{"formula": "Si-H scission by HF (aq., SiH(SiH3)2-H cluster for Si)", "case": "associative attack at 1 molar etchant, with 3 more water molecules included explicitly", "xc": "ωB97M-V/C-PCM//B3LYP-D4", "remark": "this method missed its lab check; in ωB97M-V/SMD it lies below a neighboring minimum, so is no barrier from that side", "Gibbs energy change from the separated reactants to transition state 2 (Si–H bond scission accompanied by hydrogen transfer) at 25 °C [kJ mol⁻¹]": 91.9}
{"formula": "F⁻-induced scission of the Si-Cl bond of the halogen-etched Si model cluster SiH(SiH3)2-Cl in water", "case": "associative attack at 1 molar etchant, with 3 more water molecules included explicitly", "xc": "r2SCAN-D4/SMD//B3LYP-D4", "remark": "this method missed its lab check; no saddle was found, so a constrained structure stands in for it", "Gibbs free energy of TS2 (Si–Cl bond cleavage) relative to the separated reactants at 25 °C [kJ mol⁻¹]": 3.9}
{"formula": "oxidation of the Ga–As bond in the GaAs cluster model Ga(OH)2(H2O)-AsH2 by H2O2 in aqueous solution", "case": "1 further explicit water, etchant at 1 mol/L, multistep oxidation", "xc": "LC-ωPBE-D3(BJ)/SMD//B3LYP-D4", "remark": "this method missed its lab check; no saddle was found, so a constrained structure stands in for it; includes the metal's uptake of water; the metal may hold too few waters", "Gibbs free energy of TS2 (Ga–As bond cleavage) relative to the separated reactants at 25 °C [kJ mol⁻¹]": -217.7}
{"formula": "the aqueous cleavage of the Zr-N bond of ZrF3-NHZr(OH)3 (a cluster model of the oxidised surface of a nitride of Zr) by H2O2 (keeping its O-O bond)", "case": "3 further explicit waters, etchant at 1 mol/L, a path on which the metal first binds the new group", "xc": "ωB97M-V/SMD//B3LYP-D4", "remark": "this method missed its lab check; in ωB97M-V/SMD it lies below a neighboring minimum, so is no barrier from that side; includes the metal's uptake of water; the metal may hold too few waters; forms with a further bridge, which can be much lower, were left out", "ΔG of TS2 vs. separated reactants (H transfer, 25 °C) [kJ mol⁻¹]": -159.1}
{"formula": "water-induced Si–Sn bond scission in aqueous SiF3-SnH3 (a molecular model of SiGeSn)", "case": "3 additional explicit water molecules, pure water, associative mechanism", "xc": "DLPNO-CCSD(T)/CBS//B3LYP-D4 plus ωB97M-V/SMD solvation", "remark": "this method missed its lab check; in ωB97M-V/SMD it lies below a neighboring minimum, so is no barrier from that side", "ΔG of TS2 vs. separated reactants (H transfer, 25 °C) [kJ mol⁻¹]": 27.8}
{"formula": "Zn–O bond scission in Zn(OH)(H2O)2–OZn(OH)(H2O)2 by the H2PO4⁻ ion in water (cluster model of In-, Ga-, Zn- or Sn-based oxides like IGZO or ITO)", "case": "3 added explicit waters, c(etchant) = 1 mol/L, via initial addition of the new group to the metal", "xc": "PBE0-D3(BJ)/SMD//B3LYP-D4", "remark": "this method missed its lab check; no saddle was found, so a constrained structure stands in for it; includes the metal's uptake of water; the metal may hold too few waters; forms with a further bridge, which can be much lower, were left out", "ΔG‡(TS2) with respect to the separated reactants for Zn–O bond formation at 25 °C [kJ mol⁻¹]": -20.8}
{"formula": "cleavage of the Si–Ge bond by HF in water for the Si(GeH3)(OH)2-GeH3 cluster model of SiGe", "case": "associative attack at 1 molar etchant, with 3 more water molecules included explicitly", "xc": "ωB97M-V/SMD//B3LYP-D4", "remark": "this method missed its lab check; the vibrations don't confirm a saddle", "Gibbs free energy of TS2 (Si–Ge bond cleavage) relative to the separated reactants at 25 °C [kJ mol⁻¹]": 52.2}
{"formula": "scission of the Si-N bond of Si(NH2)3-NHSi(OH)3 (a Si3N4 model cluster) by OH⁻ in aqueous solution", "case": "associative attack at 1 molar etchant, with 3 more water molecules included explicitly", "xc": "PBE0-D3(BJ)/SMD//B3LYP-D4", "remark": "this method missed its lab check; in ωB97M-V/SMD it lies below a neighboring minimum, so is no barrier from that side", "ΔG(separated reactants → TS2) at 25 °C with 2 H transfers in TS2 [kJ mol⁻¹]": 27.8, "ΔG(TS4) vs. separated reactants (H transfer, 25 °C) [kJ mol⁻¹]": -1.4}
{"formula": "aqueous cleavage of the Hf-N bond of Hf(NH2)3-NHHf(NH2)3 (a cluster model of a nitrogen-rich nitride of Hf) by HCl", "case": "pathway with the new ligand coordinating to the metal first, 3 additional explicit waters, preformed etchant complex at 1 mol/L", "xc": "ωB97M-V/SMD//B3LYP-D4", "remark": "this method missed its lab check; no saddle was found, so a constrained structure stands in for it; includes the metal's uptake of water; the metal may hold too few waters; forms with a further bridge, which can be much lower, were left out", "Gibbs free energy of TS2 (Hf–N bond cleavage) relative to the separated reactants at 25 °C [kJ mol⁻¹]": -395.9}
{"formula": "hydrolytic Si–N scission by liquid H2O in a SiF3-NH2 cluster representing silicon nitride", "case": "3 additional explicit water molecules, pure water, associative mechanism", "xc": "PBE0-D3(BJ)/SMD//B3LYP-D4", "remark": "this method missed its lab check; in ωB97M-V/SMD it lies below a neighboring minimum, so is no barrier from that side", "ΔG of TS2 vs. separated reactants (H transfer, 25 °C) [kJ mol⁻¹]": 10.5, "free energy at 25 °C of the third activated complex (2 hydrogen transfers) with the separated reactants taken as zero [kJ mol⁻¹]": 4.9}
{"formula": "H2O2-mediated Hf–O bond scission in the HfO2 model cluster Hf(OH)2F-OHf(OH)3 in water without cleavage of the etchant's O–O bond", "case": "3 added explicit waters, c(etchant) = 1 mol/L, via initial addition of the new group to the metal", "xc": "LC-ωPBE-D3(BJ)/SMD//B3LYP-D4", "remark": "this method missed its lab check; in ωB97M-V/SMD it lies below a neighboring minimum, so is no barrier from that side; includes the metal's uptake of water; the metal may hold too few waters; forms with a further bridge, which can be much lower, were left out", "ΔG of TS2 vs. separated reactants (H transfer, 25 °C) [kJ mol⁻¹]": -82.0, "Gibbs energy of the fourth transition state relative to the separated reactants (Hf-O forms and H transfer, 25 °C) [kJ/mol]": -63.2}
{"formula": "aqueous reaction Si(NH2)3-N(SiH3)2 + H3PO4 + H3O⁺ (Si–N cleavage, silicon nitride cluster model)", "case": "3 more waters included explicitly, 1 mol dm⁻³ etchant with its components already associated, proceeds associatively", "xc": "PBE0-D3(BJ)/SMD//B3LYP-D4", "remark": "this method missed its lab check; in ωB97M-V/SMD it lies below a neighboring minimum, so is no barrier from that side", "ΔG of TS2 vs. separated reactants (H transfer, 25 °C) [kJ mol⁻¹]": -95.2, "ΔG(TS4) vs. separated reactants (H transfer, 25 °C) [kJ mol⁻¹]": -129.9}
{"formula": "cleavage of the Si–Ge bond by HF in water for the SiH2(OH)-Ge(SiH3)3 cluster model of SiGe", "case": "associative attack at 1 molar etchant, with 3 more water molecules included explicitly", "xc": "ωB97M-V/C-PCM//B3LYP-D4", "remark": "this method missed its lab check; in ωB97M-V/SMD it lies below a neighboring minimum, so is no barrier from that side; the vibrations don't confirm a saddle", "Gibbs free energy of TS2 (Si–Ge bond cleavage) relative to the separated reactants at 25 °C [kJ mol⁻¹]": 53.2}
{"formula": "hydrolytic Si–N scission by the acid H3O⁺(aq) in a Si(NH2)2F-NHSiH3 cluster representing silicon nitride", "case": "associative attack at 1 molar etchant, with 6 more water molecules included explicitly", "xc": "PBE0-D3(BJ)/SMD//B3LYP-D4", "remark": "this method missed its lab check; in ωB97M-V/SMD it lies below a neighboring minimum, so is no barrier from that side", "ΔG(separated reactants → TS2) at 25 °C with 2 H transfers in TS2 [kJ mol⁻¹]": -22.6, "Gibbs energy change from the isolated reactants to the fifth transition state (H transfer) at 25 °C [kJ mol⁻¹]": -50.1}
{"formula": "the aqueous cleavage of the Si-O bond of Si(OH)F2-OSiH3 (a cluster model of SiO2) by HF", "case": "3 further explicit waters, etchant at 1 mol/L, associative path", "xc": "r2SCAN-D4/SMD//B3LYP-D4", "remark": "this method missed its lab check; in ωB97M-V/SMD it lies below a neighboring minimum, so is no barrier from that side", "ΔG of TS2 vs. separated reactants (H transfer, 25 °C) [kJ mol⁻¹]": 19.4}
{"formula": "Si(OH)F-Si + F⁻ reaction in water (Si–Si cleavage, (100)-like edge of the H-capped Si10 cage)", "case": "associative attack at 1 molar etchant, with 3 more water molecules included explicitly", "xc": "ωB97M-V/C-PCM//B3LYP-D4", "remark": "this method missed its lab check; no saddle was found, so a constrained structure stands in for it", "relative Gibbs energy of TS2 (Si-Si cleavage, 25 °C, separated reactants = 0) [kJ mol⁻¹]": 7.9}
{"formula": "cleavage of the Si–Br bond in Si(SiH3)3–Br (a cluster model of halogen-etched silicon) by HF in aqueous solution", "case": "1 further explicit water, etchant at 1 mol/L, associative path", "xc": "ωB97M-V/C-PCM//B3LYP-D4", "remark": "this method missed its lab check; no saddle was found, so a constrained structure stands in for it", "Gibbs free energy of TS2 (Si–Br bond cleavage) relative to the separated reactants at 25 °C [kJ mol⁻¹]": 88.8}
{"formula": "acidic Si–N hydrolysis (cluster: Si(CH3)3-NHSiH3, model for: SiCN, etchant: aq. H3O⁺)", "case": "associative attack at 1 molar etchant, with 3 more water molecules included explicitly", "xc": "ωB97M-V/C-PCM//B3LYP-D4", "remark": "this method missed its lab check; in ωB97M-V/SMD it lies below a neighboring minimum, so is no barrier from that side", "Gibbs free energy of TS2 (Si–N bond cleavage) relative to the separated reactants at 25 °C [kJ mol⁻¹]": 23.9}
{"formula": "aqueous-phase reaction of HF2⁻ with Ge(GeH3)2F-GeH3 (Ge cluster model) that breaks the Ge-Ge bond", "case": "associative attack at 1 molar etchant, with 3 more water molecules included explicitly", "xc": "LC-ωPBE-D3(BJ)/SMD//B3LYP-D4", "remark": "this method missed its lab check; in ωB97M-V/SMD it lies below a neighboring minimum, so is no barrier from that side", "Gibbs energy of the second transition state relative to the separated reactants (Ge-F forms, Ge-Ge breaks and H transfer, 25 °C) [kJ/mol]": 145.9, "free energy of the third activated complex (H transfer) relative to the sum of the individual reactant free energies at 25 °C [kJ mol⁻¹]": 138.4}
{"formula": "the aqueous cleavage of the Si-O bond of Si(OH)3-OH by HF", "case": "no further explicit waters, etchant at 1 mol/L, associative path", "xc": "ωB97M-V/SMD//B3LYP-D4", "remark": "this method missed its lab check; in ωB97M-V/SMD it lies below a neighboring minimum, so is no barrier from that side", "Gibbs free energy of TS2 (Si–O bond cleavage) relative to the separated reactants at 25 °C [kJ mol⁻¹]": 2.3}
{"formula": "oxidation of the Si–H bond in Si(OH)F2-H by HO2⁻ in water", "case": "explicit solvation by 3 extra waters, 1 molar etchant, oxidation in more than one elementary step", "xc": "ωB97M-V/SMD//B3LYP-D4", "remark": "this method missed its lab check; probably too high, as this functional overestimates saddles with a long O-O bond", "free energy of the second transition state (H–O bond forming, Si–H and O–O bonds breaking, hydrogen transfer) with respect to the isolated reactants at 25 °C [kJ mol⁻¹]": 31.6}
{"formula": "aqueous cleavage of the Si-O bond of Si(OH)2-O in the ring Si(OH)2O(Si(OH)2O) (a cluster model of strained SiO2) by water", "case": "3 additional explicit water molecules, pure water, associative mechanism", "xc": "ωB97M-V/SMD//B3LYP-D4", "remark": "this method missed its lab check; in ωB97M-V/SMD it lies below a neighboring minimum, so is no barrier from that side", "ΔG of TS2 vs. separated reactants (H transfer, 25 °C) [kJ mol⁻¹]": 8.8, "Gibbs free energy change from the isolated reactants to the third transition state (coupled Si-O cleavage and H transfer) at 25 °C [kJ mol⁻¹]": 10.9}
{"formula": "hydrolysis of the Ge-Ge bond in Ge(GeH3)F2-GeH3 (a cluster model of germanium) in aqueous solution", "case": "direct pathway with no adduct intermediate, in pure water, 3 extra water molecules treated explicitly", "xc": "ωB97M-V/C-PCM//B3LYP-D4", "remark": "this method missed its lab check; in ωB97M-V/SMD it lies below a neighboring minimum, so is no barrier from that side", "ΔG of TS2 vs. separated reactants (H transfer, 25 °C) [kJ mol⁻¹]": 142.4}
{"formula": "aqueous cleavage of the Si-N bond of Si(NHSiH3)2F-NHSiH3 (a cluster model of silicon nitride) by HO2⁻ (keeping its O-O bond)", "case": "associative attack at 1 molar etchant, with 3 more water molecules included explicitly", "xc": "PBE0-D3(BJ)/SMD//B3LYP-D4", "remark": "this method missed its lab check; in ωB97M-V/SMD it lies below a neighboring minimum, so is no barrier from that side", "ΔG of TS2 vs. separated reactants (H transfer, 25 °C) [kJ mol⁻¹]": 19.1}